Computed values

Q: What does r²SCAN+rVV10 give for BeBr4NaRb (P2_1/m, No. 11)?
A: The mean net atomic charge of Rb from Bader analysis is 0.86 e, the mean net atomic charge of Na from Bader analysis is 0.89 e, the mean net atomic charge of Be from Bader analysis is 1.69 e and the mean net atomic charge of Br from Bader analysis is -0.86 e.

Q: What does r2SCAN meta-GGA give for NdPdGa (Pnma)?
A: The number of electrons in occupied 4p states per Ga atom is 2.2 and the band center ε_4p − E_F of occupied Ga states is -2.32 eV.